Simulation summary

Formula & System & Method & Remark & EA [eV] \\
\hline
Al$_{2}$SSe & two-dimensional crystal & PBEsol & - & 3.98 \\
AlGa$_{5}$Se$_{6}$ & two-dimensional crystal, +0.75% biaxial strain in its plane & PBEsol & doubtful & 4.06 \\
S$_{2}$Se$_{4}$Sn$_{3}$ & two-dimensional crystal & HSE06 & doubtful & 4.89 \\
In$_{2}$SSe & two-dimensional crystal & WC & doubtful & 4.34 \\